Calculated properties

Within DFT (PBE), AuTlGa (Imma) (remark: doubtful: the cell and its end members may not have kept one structure) is found to have a formation energy referenced to the I4/mcm phases of AuTl2 and AuGa2 of 25.91 meV/atom.